Computed values

Q: What does DFT (PBEsol) give for brownmillerite Sr2In2O5 (space group Ima2) (+0.8% biaxial strain in the (100) plane) (remark: doubtful)?
A: The direction-averaged hole mass m_h (harmonic mean) is 0.765 m_0.

Task: estimate the hybrid DFT (HSE06) result for Mg3Ag4Al (space group I4/mmm).
Answer: computed electronic band gap 0.00 eV